Calculated properties

monoclinic HfO2 (P21/c), C on O's site next to Zr on Hf's site, charge -1, spin 1/2, on the O site with 4 Hf at a mean 2.20 Å, about C1 symmetry, nucleus: O with 3 Hf at 2.04 to 2.15 Å, 2.92 Å from the atom with the most spin; r²SCAN on HSE06 geometries (remark: this charge is never the stable one); C_Q(¹⁷O): -0.62 MHz; ∫(ρ↑ − ρ↓) dV over the atom's Voronoi cell: 0.025 electrons
α-alumina, Ag_i center, charge 0, spin 1/2, about C3 symmetry, nucleus: O with 4 Al at 1.78 to 2.10 Å, 1.78 Å from the atom with the most spin, mean of 3 alike; r²SCAN on HSE06 geometries (remark: this charge is never the stable one); C_Q(¹⁷O): 2.76 MHz; ∫(ρ↑ − ρ↓) dV over the atom's Voronoi cell: 0.019 electrons
monoclinic zirconia, Os_Zr center, charge +1, spin 3/2, about C1 symmetry, nucleus: O with 1 Os at 2.04 Å and 3 Zr at 2.23 to 2.52 Å, 2.04 Å from the atom with the most spin; r²SCAN on HSE06 geometries; C_Q(¹⁷O): -3.53 MHz; ∫(ρ↑ − ρ↓) dV over the atom's Voronoi cell: 0.124 electrons
bixbyite In2O3 (Ia-3), Ag on In's site, charge +1, spin 1/2, on the In site with 6 O at a mean 2.18 Å, about Ci symmetry, nucleus: O with 3 In at 2.14 to 2.20 Å and 1 Ag at 2.24 Å, 2.24 Å from the atom with the most spin, mean of 2 alike; r²SCAN on HSE06 geometries; C_Q(¹⁷O): -3.32 MHz; ∫(ρ↑ − ρ↓) dV over the atom's Voronoi cell: 0.246 electrons